Computed values

Calculations on a substitutional K impurity at the C site (KC) in 4H-silicon carbide in P63mc, No. 186 (Wyckoff 2b site, 4-fold coordinated by Si, mean neighbour distance 1.88 Å) with DFT-r2SCAN yield a distance from the K atom to its nearest neighbour, Si (charge +5) of 2.55 Å, a displacement of the K atom from the lattice site (charge +5) of 0.06 Å, a distance from the K atom to its nearest neighbour, Si (charge +4) of 2.59 Å, a displacement of the K atom from the lattice site (charge +4) of 0.03 Å, a distance from the K atom to its nearest neighbour, Si (charge +2) of 2.64 Å and a displacement of the K atom from the lattice site (charge +2) of 0.05 Å.
With DFT-HSE06, we obtain for interstitial K in beta-MoSi2 in P6222 (remark: the guest may have taken a host atom's site; this charge state isn't settled) a distance from the K atom to its nearest neighbour, Si (charge +1) of 2.65 Å and a distance from the K atom to its nearest neighbour, Si (charge -3) of 2.53 Å.